Calculated properties

Calculations on v_O–Ta_Zr in monoclinic ZrO2 (charge -3, on the O site with 3 Zr at 2.05 to 2.16 Å, atom: Ta with 4 O at 2.03 to 2.17 Å and 2 Zr at 2.77 to 2.83 Å, part of the defect) with r2SCAN meta-GGA yield a ground-state Bader charge of Ta of 1.22 e.
Calculations on a surface Ta atom (bonded to H and 3 N, and to O of the adsorbate; level with the adsorbate-free surface's top heavy atom; one of 2 alike) beside reacted EtOH (split into C2H5O (on Ta) and H (on Ta)) on bare θ-TaN(0001), ending in Ta (areal coverage of 1.12 per square nanometer) with r2SCAN on r2SCAN+rVV10 geometries (remark: the surface is metastable, as it has a lower form; other products may be lower) yield a ground-state Bader charge of Ta of 1.13 e and a final-state Bader charge of Ta, including the core-hole charge of 0.56 e.